First-principles data

compound  system  functional  remark  log10 of the desorption rate constant in s⁻¹ (200 °C)  log10 of the desorption rate constant in s⁻¹ (300 °C)  log10 of the desorption rate constant in s⁻¹ (400 °C)
Al(EtCp)(CH3)2 adsorbed on Al/Ru-terminated RuAl(110)  -  detailed balance with unit sticking on optB88-vdW//rev-vdW-DF2  the same calculation in rev-vdW-DF2 missed its lab check on binding energies; an adsorbate's ring lies on the surface, and has nearly left its metal  -10.2  -4.7  -0.9
AlCl2F adspecies on the Al termination of NiAl(100)  -  detailed balance with unit sticking on RPBE//rev-vdW-DF2  the same calculation in rev-vdW-DF2 missed its lab check on binding energies  -3.4  0.1  2.6
tmeda adsorbed on Al-terminated Ni2Al3(10-11)  tmeda: tetramethylethylenediamine  detailed balance with unit sticking on optB88-vdW//rev-vdW-DF2  the same calculation in rev-vdW-DF2 missed its lab check on binding energies  2.0  5.0  7.1
AlHI2 adsorbed on the Al/Cu-terminated (101) surface of θ-CuAl2  -  detailed balance with unit sticking on rev-vdW-DF2  this method missed its lab check on binding energies  -1.2  1.9  4.0